DFT results

We ran B1WC on Bi substituting for Sb in Sr3SbBr3 in Pm-3m (1 in 4) and found that its calculated largest Eg near the Fermi energy is 2.344 eV and its calculated HOMO-LUMO energy gap ΔEHL is 2.344 eV.